Computed values

Crystal & Theory & Remark & Result \\
\hline
amorphous Si54B46 oxynitride with 25% N & r2SCAN & a learned potential made the glass & static dielectric constant 4.25 \\
a-Co$_{0.5}$Fe$_{0.37}$B$_{0.07}$Ta$_{0.06}$ & r2SCAN & a learned potential made the glass & density 8.992 g/cm³; mean coordination 12.5; mean bond length 2.540 Å; formation energy 0.0622 eV/atom \\
non-crystalline Bi$_{0.17}$Ti$_{0.13}$Ga$_{0.06}$Te$_{0.64}$O$_{1.89}$ & r2SCAN+rVV10 & a learned potential made the glass & density 5.923 g/cm³; Young's modulus 50.2 GPa; mean coordination of the cations 4.57; mean bond length 2.039 Å; formation energy -1.49 eV/atom \\
non-crystalline Se$_{0.694}$Ge$_{0.16}$Te$_{0.086}$As$_{0.06}$ & r2SCAN+D3 & a learned potential made the glass & formation energy -0.0689 eV/atom \\
non-crystalline Si$_{0.7}$B$_{0.24}$Ti$_{0.06}$O$_{1.88}$ & r2SCAN+rVV10 & a learned potential made the glass & density 2.178 g/cm³; Young's modulus 51.7 GPa; mean coordination of the cations 3.80; mean bond length 1.587 Å; formation energy -2.87 eV/atom \\
non-crystalline In$_{0.63}$Al$_{0.32}$W$_{0.05}$O$_{1.58}$ & r2SCAN+rVV10 & a learned potential made the glass & density 5.944 g/cm³; Young's modulus 114 GPa; mean coordination of the cations 5.29; mean bond length 2.047 Å; formation energy -2.26 eV/atom \\
non-crystalline Sn$_{0.78}$In$_{0.11}$Mg$_{0.11}$O$_{x}$ & r2SCAN+rVV10 & a learned potential made the glass & density 6.393 g/cm³; Young's modulus 134 GPa; mean coordination of the cations 5.81; mean bond length 2.076 Å; formation energy -1.85 eV/atom \\
amorphous La36Bi30Ti23Si11 oxide & r2SCAN+rVV10 & a learned potential made the glass & density 6.300 g/cm³; Young's modulus 75.8 GPa; mean coordination of the cations 5.79; mean bond length 2.263 Å; formation energy -2.91 eV/atom \\
non-crystalline Sb$_{0.56}$Te$_{0.33}$S$_{0.11}$ & r2SCAN with HSE06's shift & a learned potential made the glass; this method failed a lab check: Tauc gap, between like materials & calculated Tauc gap 0.539 eV \\
non-crystalline SnGaInO$_{x}$ (Sn:Ga:In = 75:16:9) & r2SCAN with HSE06's shift & a learned potential made the glass & calculated Tauc gap 2.37 eV; refractive index at 633 nm 2.024 \\
a-Co$_{0.53}$Hf$_{0.18}$Ni$_{0.17}$Fe$_{0.12}$ & r2SCAN & a learned potential made the glass & density 10.45 g/cm³; mean bond length 2.621 Å; formation energy -0.0870 eV/atom \\
non-crystalline Te$_{0.65}$As$_{0.26}$Ge$_{0.09}$ & r2SCAN+rVV10 & a learned potential made the glass & density 5.335 g/cm³; Young's modulus 18.5 GPa; mean coordination 2.53; mean bond length 2.669 Å; formation energy 0.103 eV/atom \\
amorphous Si58Al42 oxide & r2SCAN & a learned potential made the glass & static dielectric constant 4.77 \\
non-crystalline Te$_{0.391}$As$_{0.27}$Se$_{0.229}$Si$_{0.11}$ & a learned potential & - & density 4.560 g/cm³; number density 30.08 atoms/nm³; mean coordination 2.537 \\
non-crystalline Se$_{0.39}$Ge$_{0.34}$Sb$_{0.27}$ & r2SCAN with HSE06's shift & a learned potential made the glass; this method failed a lab check: Tauc gap, between like materials & calculated Tauc gap 0.482 eV \\
amorphous B53Al31Si16 oxynitride with 16% N & r2SCAN with HSE06's shift & a learned potential made the glass & calculated Tauc gap 5.87 eV; refractive index at 633 nm 1.624 \\
non-crystalline In$_{0.37}$Sn$_{0.26}$Zn$_{0.19}$Al$_{0.18}$O$_{1.54}$ & r2SCAN+rVV10 & a learned potential made the glass & density 6.102 g/cm³; Young's modulus 118 GPa; mean coordination of the cations 5.28; mean bond length 2.053 Å; formation energy -1.99 eV/atom \\
amorphous Zn49In24Sn14Ga13 oxide & r2SCAN+rVV10 & a learned potential made the glass & density 6.045 g/cm³; Young's modulus 109 GPa; mean coordination of the cations 4.82; mean bond length 2.038 Å; formation energy -1.71 eV/atom \\
non-crystalline Se$_{0.43}$Te$_{0.4}$Ge$_{0.11}$Ag$_{0.06}$ & r2SCAN with HSE06's shift & a learned potential made the glass; this method failed a lab check: Tauc gap, between like materials & calculated Tauc gap 0.775 eV \\
amorphous Si89Mg6B5 oxynitride with 39% N & r2SCAN with HSE06's shift & a learned potential made the glass & calculated Tauc gap 5.14 eV; refractive index at 633 nm 1.726 \\
non-crystalline Al$_{0.53}$Ca$_{0.47}$O$_{1.27}$ & r2SCAN+rVV10 & a learned potential made the glass & density 2.938 g/cm³; Young's modulus 95.6 GPa; mean coordination of the cations 4.96; mean bond length 2.110 Å; formation energy -3.27 eV/atom \\
amorphous Ge33Sb30Se37 & r2SCAN with HSE06's shift & a learned potential made the glass; this method failed a lab check: Tauc gap, between like materials & calculated Tauc gap 0.587 eV \\
non-crystalline Se$_{0.44}$Te$_{0.44}$Ge$_{0.12}$ & r2SCAN & a learned potential made the glass & static dielectric constant 22.5 \\
non-crystalline Se$_{0.48}$Ge$_{0.26}$Si$_{0.26}$ & r2SCAN+rVV10 & a learned potential made the glass & density 3.933 g/cm³; Young's modulus 29.6 GPa; mean coordination 3.03; mean bond length 2.396 Å; formation energy -0.185 eV/atom \\
amorphous Si32Te68 & r2SCAN+rVV10 & a learned potential made the glass & density 4.453 g/cm³; Young's modulus 18.2 GPa; mean coordination 2.65; mean bond length 2.550 Å; formation energy 0.0228 eV/atom \\
non-crystalline Se$_{0.58}$As$_{0.32}$Te$_{0.1}$ & r2SCAN+rVV10 & a learned potential made the glass & density 4.596 g/cm³; Young's modulus 16.7 GPa; mean coordination 2.35; mean bond length 2.462 Å; formation energy -0.00857 eV/atom \\
non-crystalline silicon aluminum oxynitride (Si$_{0.57}$Al$_{0.43}$O$_{1.007}$N$_{0.519}$) & r2SCAN & a learned potential made the glass & static dielectric constant 7.53 \\
non-crystalline silicon magnesium oxynitride (Si$_{0.63}$Mg$_{0.37}$O$_{1.397}$N$_{0.155}$) & a learned potential & - & density 2.584 g/cm³; number density 77.56 atoms/nm³; mean coordination of the cations 4.261 \\
non-crystalline B$_{0.55}$Al$_{0.45}$O$_{x}$ & r2SCAN+rVV10 & a learned potential made the glass & density 2.451 g/cm³; Young's modulus 79.8 GPa; mean coordination of the cations 3.74; mean bond length 1.615 Å; formation energy -2.81 eV/atom \\
non-crystalline Si$_{0.69}$La$_{0.12}$Al$_{0.1}$P$_{0.09}$O$_{1.94}$ & r2SCAN & a learned potential made the glass & static dielectric constant 5.74 \\
non-crystalline S$_{0.58}$As$_{0.32}$Ge$_{0.1}$ & r2SCAN with HSE06's shift & a learned potential made the glass & refractive index at 1550 nm 2.349 \\
non-crystalline Se$_{0.66}$Ge$_{0.22}$Sb$_{0.12}$ & r2SCAN & a learned potential made the glass & static dielectric constant 11.8 \\